Simulation summary

formula & system & functional & remark & ΔV (vacuum above minus vacuum below) [V] \\
\hline
polar α-In2Se3-type monolayer Ga2Te3 carrying a H-MoTe2 monolayer on top & 2×2 on √3×√3 cells, rotated by 30°, the polar layer strained to fit, the polar layer's dipole away from H-MoTe2, which lies on its sixfold side & rev-vdW-DF2 & not checked against measurements; rough, as the gap is nearly or fully closed & -0.600 \\
PtS2 monolayer supported on a polar α-In2Se3-like Ga2Te3 monolayer & 2×2 on √3×√3 cells, rotated by 30°, the polar layer strained to fit, the polar layer's dipole towards PtS2, which lies on its fourfold side & rev-vdW-DF2 & not checked against measurements; rough, as the gap is nearly or fully closed & 0.351 \\